Computed values

K$_2$ScH$_5$ (space group #123); AK13 (remark: doubtful); harmonic average of the effective mass of holes over crystal directions: 5.174 m_e
Sc$_4$P$_3$Bi (space group #221); r2SCAN; polycrystalline longitudinal elastic wave velocity v$_l$: 5.896 km s⁻¹; aggregate shear-wave velocity V$_S$: 3.465 km s⁻¹; Debye characteristic temperature from elastic data: 414.4 K